Computed values

formula, case, method, remark, "E_seg at the most favorable segregation site, relative to a substitutional site in bulk Cu (negative if bound) [eV]"
Na impurity at the Σ5 (310)[001] symmetric tilt grain boundary in face-centered cubic Cu, one solute atom per 0.81 nm², RPBE, the same calculation in r2SCAN missed its lab check, -1.20